According to rev-vdW-DF2, the reaction H2O* + O* → 2 OH* on Ni/Si-terminated NiSi(010) (axes b < a < c) (remark: this method missed its lab check) has an activation barrier from the separately adsorbed reactants of 0.14 eV.